K2Na2MgZn3P4 (#42) by DD-RSH-CAM => calculated minimum direct energy gap 1.815 eV